Calculated properties

Crystal, Space group, Case, Method, Formation energy from the elements [eV per atom]
orthorhombic CdHgZn₄Se₂Te₄, #21, superlattice period 1 + 1, HSE, -0.45